Calculated properties

Calculations on the reaction Ru(EtCp)(dmpd)* → Ru(dmpd)* + (EtCp)* on Ru(0001) precovered with 1.3 (EtCp) per nm² (1.59 nm² cell, dmpd: 2,4-dimethylpentadienyl) with RPBE//rev-vdW-DF2 (remark: DFT didn't follow the whole path; the saddle is mainly another motion than the bond's breaking; the reactant is unbound in this method, so this means little) yield an activation energy from the adsorbed reactant of 1.53 eV.